Q: What does r²SCAN+rVV10 give for the polar orthorhombic HfO₂ (Pca2_1) (110) surface (polar axis c, with water at a chemical potential of -1.5 eV from a free molecule's energy at 0 K, lowest termination found) (remark: this method missed its lab check)?
A: The surface energy is 1.53 J/m².